| Crystal | Case | Theory | Remark | Transition-state level, with the zero of energy at the separated reactants [eV] | Shift of the transition-state energy by the inhibitor, inhibited less uninhibited surface, each at its best site [eV] |
|---|---|---|---|---|---|
| amorphous SiO2 surface with an OH density of 4.1 nm⁻² | reaction Ru(C6H6)(chd) → Ru(C6H6)* + chd (Ru(C6H6)(chd) = (benzene)(1,3-cyclohexadiene)ruthenium) at a full inhibitor layer of acetic acid (bound by AcOH + OH* → C2H3O2* + H2O; 3.4 per nm²), simulation cell cross-section 1.45 nm² | r²SCAN+rVV10 | not checked against measurements; from a constrained structure, not a true saddle; one patch of a glass that a learned potential made; the constraint may raise the top; the products lie above the transition state; the slab has a lower form | 2.28 | 1.67 |